DFT results

monoclinic zirconium dioxide, Ge$_{Zr}$–F$_{i}$, charge 0, spin 1/2, about C1 symmetry, nucleus: Zr with 7 O at 2.08 to 2.36 Å and 1 F at 2.15 Å, 2.21 Å from the atom with the most spin by PBEsol on HSE06 geometries (remark: a lower, rearranged state exists; the sign means little, as η is near 1) → quadrupole coupling eQVzz/h of ⁹¹Zr -27.2 MHz
ordered Hf$_{0.5}$Zr$_{0.5}$O$_2$ (Pc), F$_{O}$–F$_{O}$, polar orthorhombic phase, Hf and Zr in alternate (001) planes, charge -1, spin 1/2, on the O site with 1 Hf and 2 Zr at a mean 2.11 Å and the O site with 1 Hf and 2 Zr at a mean 2.11 Å, about C1 symmetry, nucleus: Zr with 6 O at 2.09 to 2.55 Å and 1 F at 2.14 Å, 3.31 Å from the atom with the most spin by r²SCAN on HSE06 geometries (remark: not checked against measurements; this charge is never the stable one) → quadrupole coupling eQVzz/h of ⁹¹Zr 36.1 MHz